DFT results

r2SCAN predicts that an In atom (bonded to 5 O; 3.75 Å from the defect) at an O vacancy holding one H (charge +1; as H on metal; the missing O was bonded to 1 In and 3 Zn; nearest metals Zn at 1.9 Å, Zn at 2.3 Å, In at 2.6 Å, Zn at 2.9 Å and Ga at 3.2 Å) in a-InGaZnO4 (cooling rate 270 K/ps) (remark: not checked against measurements; a learned potential made the glass; includes a lasting rearrangement of the glass; without the cell's charged background, about 0.2 eV higher per unit of positive charge; with the core hole its sign may differ) has an initial-state In 1s binding-energy shift (relative to its element's mean in the defect-free film) of 0.15 eV and an initial-state In 1s binding-energy shift (relative to the same atom without the defect) of -0.42 eV.